r²SCAN run on Zr2Fe3Ru (P63/mmc, hexagonal) finished: ΔHf = -0.26 eV per atom